DFT results

SrAlGe [P-6m2]
functional: DFT (PBE)
magnetic moment: 0.00 Bohr magnetons per atom

tetragonal Ba2Ru2HgAs2 [I4/mmm]
functional: r²SCAN+rVV10
magnetic moment: 0.00 Bohr magnetons per atom

tetragonal PtZnSi [P4/nmm]
functional: r2SCAN meta-GGA
magnetic moment: 0.00 Bohr magnetons per atom

monoclinic BaB4N4Te [P21/m]
functional: r²SCAN+rVV10
magnetic moment: 0.00 Bohr magnetons per atom

LuRh2B2C [I4/mmm]
functional: r2SCAN meta-GGA
magnetic moment: 0.00 Bohr magnetons per atom

hexagonal SrRh3B2 [P6/mmm]
functional: DFT (PBE)
magnetic moment: 0.00 Bohr magnetons per atom

KGaI2 [Cmcm]
functional: r²SCAN+rVV10
magnetic moment: 0.00 Bohr magnetons per atom

lithium niobate-type magnesium titanate
functional: r2SCAN meta-GGA
magnetic moment: 0.00 Bohr magnetons per atom

Ac2PbTe [R-3m]
functional: r2SCAN meta-GGA
magnetic moment: 0.00 Bohr magnetons per atom

PbSb2O6-type SrSb2O6 [P-31m]
functional: r2SCAN meta-GGA
magnetic moment: 0.00 Bohr magnetons per atom

monoclinic Cu3I2Cl [C2/m]
functional: r²SCAN+rVV10
magnetic moment: 0.00 Bohr magnetons per atom

tetragonal Na2Y8Au9 [I4/mmm]
functional: r²SCAN+rVV10
magnetic moment: 0.00 Bohr magnetons per atom

cubic aluminum phosphide
functional: HSE06+D3
magnetic moment: 0.00 Bohr magnetons per atom

B20 PtAl [P213]
functional: r2SCAN meta-GGA
magnetic moment: 0.00 Bohr magnetons per atom

HfFe2Si2 [I4/mmm]
functional: r2SCAN meta-GGA
magnetic moment: 0.00 Bohr magnetons per atom

tetragonal TmCuAs2 [I4/mmm]
functional: r2SCAN meta-GGA
remark: 4f moments left out
magnetic moment: 0.00 Bohr magnetons per atom

hexagonal RaAgAs [P63/mmc]
functional: r²SCAN+rVV10
magnetic moment: 0.00 Bohr magnetons per atom

CoRhO2(OH)2 [C2/m]
functional: r²SCAN+rVV10
magnetic moment: 0.00 Bohr magnetons per atom

rhombohedral TlLaS2 [R-3m]
functional: r²SCAN+rVV10
magnetic moment: 0.00 Bohr magnetons per atom

Tl2AlSe2Br [Cccm]
functional: r²SCAN+rVV10
magnetic moment: 0.00 Bohr magnetons per atom

rhombohedral KScO2 [R-3m]
functional: r2SCAN meta-GGA
magnetic moment: 0.00 Bohr magnetons per atom

rhombohedral Tl3AsSe4 [R3m]
functional: r2SCAN meta-GGA
magnetic moment: 0.00 Bohr magnetons per atom

monoclinic LaCuSe2 [P21/c]
functional: r2SCAN meta-GGA
magnetic moment: 0.00 Bohr magnetons per atom

monoclinic LiCuO2 [C2/m]
functional: r2SCAN meta-GGA
magnetic moment: 0.00 Bohr magnetons per atom